Computed values

At the PET-OMat-S (machine-learned potential) level, orthorhombic FeNiPt₂ in No. 47 shows a volume of 13 Å^3/atom.
According to PBEsol, trigonal ordered Mg₀.₂₅Zn₀.₇₅O in No. 156 has a volume of 12 Å^3/atom.